{"formula": "Ba2MgMoO6", "sg": "Fm-3m", "case": "V_Ba center", "xc": "HSE06", "remark": "further charges may be stable", "(2+/2−) thermodynamic transition level above the valence band edge [eV]": 1.09, "(2+/2−) thermodynamic transition level below the conduction band edge [eV]": 2.36}